Computed values

compound	space group	functional	remark	net magnetization [μB per atom]
NiMnSb₂O₈	Imm2	r2SCAN+U	-	0.42
Cr₂Ru₂C (chromium ruthenium carbide)	P3̄m1	r2SCAN	-	0.00
Li5Te2I	P3m1	HSEsol	-	0.00
TiCoGeH	P4/nmm	r2SCAN	-	0.00
Sc₂Rh₃Ge (scandium rhodium germanide)	P6₃/mmc	r2SCAN	-	0.00
La₂FeO₂Cl₄	P4̄m2	r2SCAN+rVV10	-	0.00
Gd2Bi	P63/mmc	PBE	-	5.13
PbSe (lead(II) selenide)	R3m	PBE	-	0.00
Cs₂MnFe(CN)₆ (cesium manganese ferrocyanide)	Fm3̄m	r2SCAN+rVV10	-	0.31
Th₆CuGe₂ (thorium copper germanide)	I4/mcm	r2SCAN	-	0.00
YCo₄P₂ (yttrium cobalt phosphide)	P4₂/mnm	r2SCAN	the magnetic order is undecided	0.80
SrPt₅Te (strontium platinum telluride)	P4/mmm	r2SCAN	-	0.00
MnNi₆CuH (manganese nickel copper hydride)	F4̄3m	r2SCAN	-	0.76
NaLi₂Sb (sodium lithium antimonide)	Fm3̄m	HSE06	-	0.00
Li₂CaTiO₄ (lithium calcium titanium oxide)	Pmn2₁	r2SCAN	-	0.00
KAl2H7	P4/mmm	PBEsol	-	0.00
ScAl(OH)₆	R3̄	PBE0	-	0.00
BaI8	Cmme	PBE	-	0.00
intermetallic LiCaBi	Pnma	r2SCAN+rVV10	-	0.00
NaBiFe₂O₅ (sodium bismuth iron oxide)	P4/mmm	r2SCAN+rVV10	-	0.00
Ba₂SrAg₃Sb₃ (barium strontium silver antimonide)	P6₃22	r2SCAN+rVV10	-	0.00
LiC₂O₄(BF₄)	Cm	r2SCAN	-	0.00
Ba2LaSbO6	Fm-3m	HSE06	-	0.00
β-lithium vanadium oxyphosphate	-	r2SCAN	-	0.00